Calculated properties

| formula | symmetry | case | functional | remark | result |
|---|---|---|---|---|---|
| CoPdZrSi2 | C2 | - | PET-OMat-S (machine-learned potential) | - | shear modulus (Hill average) 69.28 GPa; Young's modulus (Hill average) 182.1 GPa; highest zone-centre vibration of the computed cell 515.4 cm⁻¹; energy relative to the I-4m2 order -19.99 meV/atom; Poisson's ratio (Hill average) 0.314; longitudinal speed of sound in a polycrystal 6.035 km/s |
| BaTiIrGa | F-43m | - | HSE | - | calculated smallest direct gap 0.903 eV; hole mass (harmonic mean over directions) 0.224 m_e |
| CaGe2P2 | R-3m | - | BLYP | - | density of states within about 0.2 eV of the Fermi level 0.060 states/eV per atom |
| Be2ZnCd5S8 | C2 | - | HSE | - | density 4.371 g/cm³; mean distance to the nearest neighbour 2.268 Å; lattice constant a 7.912 Å; lattice constant b 10.94 Å; lattice constant c 7.916 Å; β of the conventional cell 90.01 ° |
| Al4BP5 | R3m | - | HSE | doubtful | electron effective mass 0.23 m_e |
| CoAg | R-3m | biaxially strained by -0.8% in the (0001) plane | SevenNet-0 (machine-learned potential) | - | energy relative to the unstrained cell 2.001 meV/atom; mean in-plane stress, positive in tension -2.831 GPa |
| Pt2B | Pnnm | P = 8 GPa | r²SCAN | - | lattice constant a 4.216 Å; lattice constant b 5.572 Å; lattice constant c 3.252 Å; density 17.43 g/cm³; mean distance to the nearest neighbour 2.141 Å; shortest distance from Pt to its first shell of neighbours 2.141 Å |
| MgZn5S4Se2 | P3m1 | P = 3 GPa | HSE | - | calculated band gap 2.9 eV |